DFT results

ScNa4SbO6 (C2, #5) / DFT (r2SCAN) / elastic constant C44: 40.4 GPa / elastic constant C55: 45.8 GPa / elastic constant C66: 75.5 GPa / elastic constant C15: 6.7 GPa / elastic constant C25: -1.5 GPa / elastic constant C35: 1.7 GPa
CsV3O6(SeO3)2 (P63) / r2SCAN shifted to the HSE06 gap / energy at which direct absorption first reaches 1 per micrometre: 4.18 eV / theoretical excess of the optical onset over the energy gap: 0.15 eV / energy at which direct absorption first reaches 10 per micrometre: 4.57 eV / α at 589 nm (direct transitions only): 0.00 per μm / maximum theoretical PV efficiency for a 0.5-micrometer-thick absorber (direct absorption only): 0.0 %
terbium titanium silicide (TbTiSi) (P4/nmm, #129) / DFT (r2SCAN) / density of electronic states at εF: 0.41 per eV per atom
Sb17S27 (P1), 121Sb Mössbauer spectrum / r2SCAN+rVV10 / mean isomer shift δ with respect to InSb: -5.50 mm/s